Simulation summary

We ran LAK on r²SCAN geometries on an O atom (neighbours Ga at 1.85 Å (which has 3 O), Ga at 1.90 Å (4 O), In at 2.19 Å (5 O); 3.07 Å from the defect) at an O vacancy (charge +1; the missing O was bonded to 1 In, 1 Ga and 2 Zn; nearest metals Ga at 1.9 Å, Zn at 2.2 Å, Zn at 2.3 Å, In at 2.5 Å and Zn at 3.3 Å) in amorphous InGaZnO4 (remark: a learned potential made the glass; it may ionize in a larger cell; this form is never the stable one in HSE06) and found that its net s spin on the atom (in its PAW sphere) is 0.007 electrons and its net p spin on the atom (in its PAW sphere) is 0.042 electrons.